{"compound": "SrPd3Ga", "space_group": "P4/nmm", "method": "DFT (r2SCAN)", "ΔEf [eV/atom]": -0.65}